{"formula": "AlC4SiTi6", "sg": "P-6m2, No. 187", "case": "uniaxial [1-100] strain of -1%", "experiment": "unstrained Ti3Si0.5Al0.5C2 (alloy, P63/mmc): density 4.35 g/cm³ (polycrystal, 298 K)", "xc": "DFT-PBE", "cell parameter a [Å]": 3.055, "cell parameter along the c axis [Å]": 18.22, "volumetric mass density [g/cm^3]": 4.377, "average nearest-neighbor distance ⟨d_NN⟩ [Å]": 2.211, "shortest center-to-vertex distance in the Si coordination polyhedron [Å]": 2.706, "d_max from Si to its first coordination shell [Å]": 2.709}